First-principles data

- (10-10) rhombohedral BeCs4P2 surface (space group R-3m, No. 166), film thickness 8.6 Å: r2SCAN+SOC (remark: doubtful: it includes the strain energy of another functional's geometry) surface energy 0.30 J/m2
- (010) monoclinic Cu2Y2O5 surface (space group C2/m, No. 12), film thickness 5.8 Å: HSE06 (remark: doubtful: this k-mesh is coarse for a metal) electron affinity 3.99 eV
- (010) orthorhombic Sc2Te3 surface (space group Immm, No. 71), film thickness 11.5 Å: vdW-DF-cx ionization potential 5.08 eV
- La2AuGe (space group P4/mmm), neutral Ge vacancy, 32-atom cell, from the pure elements: r2SCAN (remark: doubtful: it includes the strain energy of another functional's geometry) formation energy 0.95 eV